First-principles data

| Compound | System | Functional | Remark | Result |
|---|---|---|---|---|
| the reaction CH2CHCCH* → CHCHCCH* + H* on Ir(100) | - | harmonic transition-state theory on r2SCAN+rVV10//rev-vdW-DF2 | the same calculation in rev-vdW-DF2 missed its lab check on barriers | log10(k$_{1}$/s⁻¹), forward step, T = 200 °C 11.6; log10(k$_{1}$/s⁻¹), forward step, T = 300 °C 11.9; log10(k$_{1}$/s⁻¹), forward step, T = 400 °C 12.1; log10 of the reverse rate constant in s⁻¹ at 300 °C, per site at unit coverages 7.2; log10 of the fraction of gas-phase collisions with the surface that lead to reaction at 300 °C 0.0 |
| reaction Ni(CH2CHCH2)(Cp)* + H* → Ni(CH2CHCH2)* + CpH* on Al/Ni-terminated NiAl(110) precovered with 10.7 H per nm² | A = 0.94 nm² | harmonic transition-state theory on RPBE//rev-vdW-DF2 | the layer rearranges into a higher form than its reference, and a lower one may exist; the path may rise further; only an estimate, as no saddle converged; may be too fast, as any rise to the separated fragments isn't counted | log₁₀(k$_{1}$/s⁻¹), forward step, per site with θ = 1 for each adsorbed reactant, T = 200 °C -4.3; log₁₀(k$_{1}$/s⁻¹), forward step, per site with θ = 1 for each adsorbed reactant, T = 300 °C -1.4; log₁₀(k$_{1}$/s⁻¹), forward step, per site with θ = 1 for each adsorbed reactant, T = 400 °C 0.7 |
| reaction Ru(hfac)2(CO)2* → Ru(hfac)2(CO)* + CO* on Ru(0001) precovered with 3.8 CO per nm² | 1.59 nm² cell, hfac: hexafluoroacetylacetonate | harmonic transition-state theory on rev-vdW-DF2 | this method missed its lab check on clean surfaces' barriers; may be too fast, as any rise to the separated fragments isn't counted | log10(k$_{1}$/s⁻¹), forward step, T = 200 °C 10.4; log10(k$_{1}$/s⁻¹), forward step, T = 300 °C 10.9; log10(k$_{1}$/s⁻¹), forward step, T = 400 °C 11.2 |
| AlF$_{3}$(a) → AlF$_{2}$(a) + F(a) on RuAl(110)-Al/Ru | - | harmonic transition-state theory on rev-vdW-DF2 | this method missed its lab check on barriers | log10(k$_{1}$/s⁻¹), forward step, T = 200 °C 7.0; log10(k$_{1}$/s⁻¹), forward step, T = 300 °C 8.1; log10(k$_{1}$/s⁻¹), forward step, T = 400 °C 8.8; log10 of the reverse rate constant in s⁻¹ at 300 °C, per site at unit coverages 11.0; log10 of the fraction of gas-phase collisions with the surface that lead to reaction at 300 °C 0.0 |
| Mo(C6H6)(CO)3(a) → Mo(CO)3(a) + C6H6(a) on Mo(110) precovered with 9.1 × 10¹⁴ CO/cm² | A = 1.75 nm² | harmonic transition-state theory on optB88-vdW//rev-vdW-DF2 | the same calculation in rev-vdW-DF2 missed its lab check on clean surfaces' barriers; only an estimate, as no saddle converged; may be too fast, as any rise to the separated fragments isn't counted | log10(k$_{1}$/s⁻¹), forward step, T = 200 °C -46.5; log10(k$_{1}$/s⁻¹), forward step, T = 300 °C -36.1; log10(k$_{1}$/s⁻¹), forward step, T = 400 °C -28.8; decadic logarithm of the reactive sticking coefficient at 300 °C in the absence of blocking by the layer -16.7 |
| reaction ScCp2Cl* → ScCp2* + Cl* on Al/Sc-terminated Al3Sc(111) precovered with 10.3 Sc per nm² | A = 2.03 nm² | harmonic transition-state theory on rev-vdW-DF2 | this method missed its lab check on clean surfaces' barriers; the program warned about an electronic state; an adsorbed state may be short-lived; it may split as it lands; may be too fast, as any rise to the separated fragments isn't counted | log10(k$_{1}$/s⁻¹), forward step, T = 200 °C 11.4; log10(k$_{1}$/s⁻¹), forward step, T = 300 °C 11.7; log10(k$_{1}$/s⁻¹), forward step, T = 400 °C 11.8 |
| the reaction CCHCHCHCC* → CCCHCHCC* + H* on Si/Ti-terminated C54-TiSi2(131) (axes a < b < c) | - | harmonic transition-state theory on rev-vdW-DF2 | this method missed its lab check on barriers; the surface itself rearranges; a much lower path may exist | log10(k$_{1}$/s⁻¹), forward step, T = 200 °C -0.4; log10(k$_{1}$/s⁻¹), forward step, T = 300 °C 2.0; log10(k$_{1}$/s⁻¹), forward step, T = 400 °C 3.7; log10 of the reverse rate constant in s⁻¹ at 300 °C, per site at unit coverages 2.9 |
| elementary step Zr(CH$_{3}$)Cl$_{3}$* → ZrCl$_{3}$* + CH$_{3}$* on the Al-terminated D0₂₃-ZrAl$_{3}$(110) slab | - | harmonic transition-state theory on rev-vdW-DF2 | this method missed its lab check on barriers; the saddle has no imaginary mode on a rigid slab | log10(k$_{1}$/s⁻¹), forward step, T = 200 °C 7.1; log10(k$_{1}$/s⁻¹), forward step, T = 300 °C 8.3; log10(k$_{1}$/s⁻¹), forward step, T = 400 °C 9.2; log10 of the reverse rate constant in s⁻¹ at 300 °C, per site at unit coverages 11.1 |
| the reaction SiHN(C(CH3)(NCH3))(CH3)* → Me-amd* + SiH* on Ni/Si-terminated NiSi(010) (axes b < a < c) | Me-amd: N,N'-dimethylacetamidinate | harmonic transition-state theory on r2SCAN+rVV10//rev-vdW-DF2 | the same calculation in rev-vdW-DF2 missed its lab check on barriers | log10(k$_{1}$/s⁻¹), forward step, T = 200 °C 8.3; log10(k$_{1}$/s⁻¹), forward step, T = 300 °C 9.2; log10(k$_{1}$/s⁻¹), forward step, T = 400 °C 9.8; log10 of the reverse rate constant in s⁻¹ at 300 °C, per site at unit coverages 2.9 |
| reaction SiH* → H* + Si* on Si/Ti-terminated Ti5Si3(0001) | - | harmonic transition-state theory on r2SCAN+rVV10//rev-vdW-DF2 | the same calculation in rev-vdW-DF2 missed its lab check on barriers; run without spin, with rev-vdW-DF2's change with spin added; the program warned about an electronic state; the barrier may be too low, as DFT didn't follow the whole path | log10(k$_{1}$/s⁻¹), forward step, T = 200 °C 10.7; log10(k$_{1}$/s⁻¹), forward step, T = 300 °C 11.1; log10(k$_{1}$/s⁻¹), forward step, T = 400 °C 11.4; log10 of the reverse rate constant in s⁻¹ at 300 °C, per site at unit coverages 2.8 |
| the reaction cyclo[C(CH2CH3)CH2CH2CH2CH2]* → cyclo[C(CH2CH3)CH2CH2CH2CH]* + H* on Al-terminated Ni2Al3(10-11) | - | harmonic transition-state theory on rev-vdW-DF2 | this method missed its lab check on barriers | log10(k$_{1}$/s⁻¹), forward step, T = 200 °C 3.2; log10(k$_{1}$/s⁻¹), forward step, T = 300 °C 5.0; log10(k$_{1}$/s⁻¹), forward step, T = 400 °C 6.3; log10 of the reverse rate constant in s⁻¹ at 300 °C, per site at unit coverages 0.7 |
| (CH3)2NNH2(a) → N(CH3)2(a) + NH2(a) on Rh(111) precovered with 3.0 × 10¹⁴ PF3/cm² | A = 1.01 nm² | harmonic transition-state theory on r2SCAN+rVV10//rev-vdW-DF2 | the same calculation in rev-vdW-DF2 missed its lab check on clean surfaces' barriers; the layer rearranges into a higher form than its reference, and a lower one may exist; the slab's lower magnetic state isn't used; may be too fast, as any rise to the separated fragments isn't counted | log10(k$_{1}$/s⁻¹), forward step, T = 200 °C 6.7; log10(k$_{1}$/s⁻¹), forward step, T = 300 °C 8.0; log10(k$_{1}$/s⁻¹), forward step, T = 400 °C 8.9 |
| decomposition of SiH$_{2}$I$_{2}$* to SiH$_{2}$I* + I* over silicon-terminated tetragonal MoSi$_{2}$(112) with preadsorbed chlorine (8.1 atoms/nm²) | A = 1.24 nm² | harmonic transition-state theory on RPBE//rev-vdW-DF2 | the surface itself rearranges; the layer has a lower arrangement that the search missed; the layer rearranges into a higher form than its reference, and a lower one may exist; may include a further rebuilding of the surface; the barrier may be too low, as DFT didn't follow the whole path; the reactant is unbound in this method, so this means little | log10(k$_{1}$/s⁻¹), forward step, T = 200 °C -16.9; log10(k$_{1}$/s⁻¹), forward step, T = 300 °C -11.7; log10(k$_{1}$/s⁻¹), forward step, T = 400 °C -8.1 |
| bond-breaking step Al(CH$_{3}$)$_{3}$* → Al(CH$_{3}$)$_{2}$* + CH$_{3}$* on the Al/Cu-terminated (101) slab of θ-CuAl$_{2}$ | - | harmonic transition-state theory on r2SCAN+rVV10//rev-vdW-DF2 | the same calculation in rev-vdW-DF2 missed its lab check on barriers; it probably has a faster way to split | log10(k$_{1}$/s⁻¹), forward step, T = 200 °C 12.7; log10(k$_{1}$/s⁻¹), forward step, T = 300 °C 12.7; log10(k$_{1}$/s⁻¹), forward step, T = 400 °C 12.7; log10 of the reverse rate constant in s⁻¹ at 300 °C, per site at unit coverages 7.9; log10 of the fraction of gas-phase collisions with the surface that lead to reaction at 300 °C 0.0 |
| (CH$_{3}$)$_{3}$CNH$_{2}$(a) → (CH$_{3}$)$_{3}$CNH(a) + H(a) on HfN(100)-Hf/N | - | harmonic transition-state theory on optB88-vdW//rev-vdW-DF2 | the same calculation in rev-vdW-DF2 missed its lab check on barriers; the barrier may be too low, as DFT didn't follow the whole path | log10(k$_{1}$/s⁻¹), forward step, T = 200 °C 3.1; log10(k$_{1}$/s⁻¹), forward step, T = 300 °C 4.8; log10(k$_{1}$/s⁻¹), forward step, T = 400 °C 5.9; log10 of the reverse rate constant in s⁻¹ at 300 °C, per site at unit coverages -2.1; log10 of the fraction of gas-phase collisions with the surface that lead to reaction at 300 °C -0.6 |
| SiHBr$_{2}$(ads) → SiHBr(ads) + Br(ads) on Si-terminated Mo$_{5}$Si$_{3}$(110) | - | harmonic transition-state theory on optB88-vdW//rev-vdW-DF2 | the same calculation in rev-vdW-DF2 missed its lab check on barriers | log10(k$_{1}$/s⁻¹), forward step, T = 200 °C 4.3; log10(k$_{1}$/s⁻¹), forward step, T = 300 °C 5.8; log10(k$_{1}$/s⁻¹), forward step, T = 400 °C 6.8; log10 of the reverse rate constant in s⁻¹ at 300 °C, per site at unit coverages 2.0 |